nitrogen vacancy with an added sulfur atom near the interface of SiO2 deposited on the polar faces of GaN, 1.3 Å deep in GaN, interface 1, Ga-face (0001) GaN/SiO2
functional: hybrid DFT (HSE06)
remark: one site in one model
spin-only total magnetic moment of the supercell, charge state 0: 1 Bohr magnetons
shortest bond length of the S atom, to Ga, charge state 0: 2.265 angstrom
IAO charge on the sulfur atom (q = 0): -0.14 e
highest Hirshfeld atomic spin density, on Ga, q = 0: 0.55 Bohr magnetons

zinc on the silicon site near the interface of a-SiO2 on a-InGaZnO4, 4-coordinated site (all O) in amorphous SiO2, 0.5 Å away from interface 2
functional: hybrid DFT (HSE06)
remark: one site in one model
spin-only total magnetic moment of the supercell, charge state 0: 0.00 Bohr magnetons
shortest bond length of the Zn atom, to O, charge state 0: 1.786 angstrom
IAO charge on the zinc atom (q = 0): 1.52 e

N vacancy near the Si3N4/Al0.25Ga0.75N interface, polar faces of Al0.25Ga0.75N, amorphous Si3N4 on Al0.25Ga0.75N(0001) (metal polarity), interface 1, 1.5 Å into the Si3N4, site with 1 bonds to Ga and 2 to Si
functional: hybrid DFT (HSE06)
remark: one site in one model; the defect moves or rebonds away from this site
spin-only total magnetic moment of the supercell, charge state 0: 1 Bohr magnetons
nearest Si–Si spacing across the vacancy for q = 0: 2.44 angstrom
highest Hirshfeld atomic spin density, on Ga, q = 0: 0.38 Bohr magnetons

Ga on Al's site near the interface of Al2O3 on Al0.25Ga0.75N(0001), 4.8 Å into the amorphous Al2O3 from interface 1, the Ga face, (0001), of Al0.25Ga0.75N against Al2O3, at a site bonded to 4 O
functional: hybrid DFT (HSE06)
remark: one site in one model
spin-only total magnetic moment of the supercell, charge state -1: 1 Bohr magnetons
shortest bond length of the Ga atom, to O, charge state -1: 1.863 angstrom
IAO charge on the gallium atom (q = -1): 0.82 e
highest Hirshfeld atomic spin density, on Ga, q = -1: 0.49 Bohr magnetons

C vacancy decorated with H near the interface of a SiO2 overlayer on the polar faces of 4H-SiC, depth 3.8 Å in the 4H-SiC, SiO2 on Si-face (0001), interface 1
functional: hybrid DFT (HSE06)
remark: one site in one model
spin-only total magnetic moment of the supercell, charge state +2: 1 Bohr magnetons
shortest bond length of the H atom, to Si, charge state +2: 1.554 angstrom
IAO charge on the hydrogen atom (q = +2): -0.17 e
highest Hirshfeld atomic spin density, on Si, q = +2: 0.22 Bohr magnetons

interstitial H near the interface of amorphous Al2O3 on monolayer MoS2, 0.4 Å into the monolayer MoS2 from interface 2, bonded to 1 O at charge +1, bonded to 1 Al at charge -1
functional: HSE06+D3(BJ)
remark: one site in one model
spin-only total magnetic moment of the supercell, charge state 0: 1 Bohr magnetons
shortest bond length of the H atom, to S, charge state 0: 1.374 angstrom
IAO charge on the hydrogen atom (q = 0): 0.10 e
highest Hirshfeld atomic spin density, on Mo, q = 0: 0.68 Bohr magnetons

an O vacancy near the interface of orthorhombic HfO2(100) on amorphous SiO2, 0.4 Å into the orthorhombic HfO2 from interface 2, at a site bonded to 2 Hf
functional: hybrid DFT (HSE06)
remark: one site in one model
spin-only total magnetic moment of the supercell, charge state +2: 0.00 Bohr magnetons
nearest Hf–Hf spacing across the vacancy for q = +2: 3.82 angstrom

near-interface V_O–F complex for a-Al2O3 on SnO(001), 2.7 Å from interface 1 on the SnO side
functional: HSE06+D3(BJ)
remark: one site in one model
spin-only total magnetic moment of the supercell, charge state +1: 0.00 Bohr magnetons
shortest bond length of the F atom, to Sn, charge state +1: 2.280 angstrom
IAO charge on the fluorine atom (q = +1): -0.54 e

H interstitial near the amorphous Al2O3/amorphous SiO2 interface, 4.3 Å from interface 2 in a-SiO2, bonded to 1 O for q = +1 and to 1 Si for q = -1
functional: hybrid DFT (HSE06)
remark: one site in one model; its rebonding leaves an atom further out short of a bond; the H stays a proton, with its electrons on the stack's own atoms
spin-only total magnetic moment of the supercell, charge state 0: 1 Bohr magnetons
shortest bond length of the H atom, to O, charge state 0: 0.962 angstrom
IAO charge on the hydrogen atom (q = 0): 0.41 e
highest Hirshfeld atomic spin density, on Si, q = 0: 0.60 Bohr magnetons

an O vacancy near the interface of SiO2 on relaxed Si0.25Ge0.75(001), 0.3 Å into the amorphous SiO2 from interface 1, at a site bonded to 2 Si
functional: hybrid DFT (HSE06)
remark: one site in one model
spin-only total magnetic moment of the supercell, charge state 0: 0.00 Bohr magnetons
nearest Si–Si spacing across the vacancy for q = 0: 2.42 angstrom

interstitial H near the interface of amorphous ZrO2 on amorphous Al2O3, 0.3 Å into the amorphous Al2O3 from interface 2, bonded to 1 O at charge +1, bonded to 2 Zr at charge -1
functional: hybrid DFT (HSE06)
remark: one site in one model; the H stays a proton, with its electrons on the stack's own atoms
spin-only total magnetic moment of the supercell, charge state 0: 1 Bohr magnetons
shortest bond length of the H atom, to O, charge state 0: 0.965 angstrom
IAO charge on the hydrogen atom (q = 0): 0.37 e
highest Hirshfeld atomic spin density, on Zr, q = 0: 0.38 Bohr magnetons

a Si vacancy near the interface of SiO2 on Si0.75Ge0.25(001) strained to Si, 3.5 Å into the Si0.75Ge0.25 from interface 1, at a site bonded to 1 Ge + 3 Si
functional: hybrid DFT (HSE06)
remark: one site in one model
spin-only total magnetic moment of the supercell, charge state 0: 0.00 Bohr magnetons
closest Si···Ge approach across the vacancy at charge state 0: 2.65 angstrom